Simulation summary

crystal & symmetry & case & method & Sn isomer shift relative to CaSnO3 or SnO2 [mm/s] & Mössbauer quadrupole splitting of tin [mm/s] & electric field gradient Vzz at Sn [×10²¹ V/m²] & (Vxx − Vyy)/Vzz at the Sn site \\
\hline
Ca2Pd6Sn & P-3m1 & 119Sn Mössbauer spectrum & r²SCAN & 1.68 & 1.10 & -13.3 & 0.00 \\